With r2SCAN, we obtain for intermetallic Cr<sub>4</sub>Mn<sub>5</sub>Al in P4/mmm a Cr 3d electron count per atom (filled states) of 5.1, an occupied Cr 3d band centre relative to E<sub>F</sub> of -2.75 eV, a Mn 3d electron count per atom (filled states) of 5.5, an occupied Mn 3d band centre relative to E<sub>F</sub> of -3.60 eV, an Al 3p electron count per atom (filled states) of 2.7 and an occupied Al 3p band centre relative to E<sub>F</sub> of -3.80 eV.